DFT results

Ti2Ca3O7 (I4/mmm, tetragonal) by r2SCAN+rVV10 => rigidity modulus 99 GPa, modulus of elasticity 250 GPa
K3SiS3 (C2/m, monoclinic) by DFT-r2SCAN => rigidity modulus 15 GPa, modulus of elasticity 37 GPa
ReSeS (P-1, triclinic) by r2SCAN+rVV10 => rigidity modulus 33 GPa, modulus of elasticity 82 GPa
2H-AlAgO2 by r2SCAN+rVV10 => rigidity modulus 63 GPa, modulus of elasticity 170 GPa
PbSnTeSe (R3m) by r2SCAN+rVV10 => rigidity modulus 26 GPa, modulus of elasticity 66 GPa
Fe3ZrGe2 (Pnma, orthorhombic) by DFT-r2SCAN => rigidity modulus 63 GPa, modulus of elasticity 165 GPa
Y2Ni2In (Cmmm) by DFT-PBEsol => rigidity modulus 40 GPa, modulus of elasticity 104 GPa
Ca12SO11F12 (P1, triclinic) by DFT-r2SCAN => rigidity modulus 39 GPa, modulus of elasticity 102 GPa
Be15Ni8Hf6 (Fm-3m, cubic) by DFT-r2SCAN => rigidity modulus 106 GPa, modulus of elasticity 260 GPa
SnMgCuAgTe4 (I-4, tetragonal) by r2SCAN+rVV10 => rigidity modulus 16 GPa, modulus of elasticity 43 GPa
Sr7Mg16NiP16 (Cm) by DFT-PBEsol => rigidity modulus 38 GPa, modulus of elasticity 93 GPa
In5La3O12 (Ia-3d, cubic) by DFT-r2SCAN => rigidity modulus 53 GPa, modulus of elasticity 141 GPa
UGe2 (Cmmm, orthorhombic) by DFT-r2SCAN => rigidity modulus 56 GPa, modulus of elasticity 138 GPa
CoMgDy (Cmcm, orthorhombic) by DFT-r2SCAN => rigidity modulus 28 GPa, modulus of elasticity 73 GPa
Nb3Ge2 (P6_3/mcm, hexagonal) by DFT-r2SCAN => rigidity modulus 87 GPa, modulus of elasticity 227 GPa
FeLiSi4O10 (P2/c, monoclinic) by r2SCAN+U => rigidity modulus 36 GPa, modulus of elasticity 85 GPa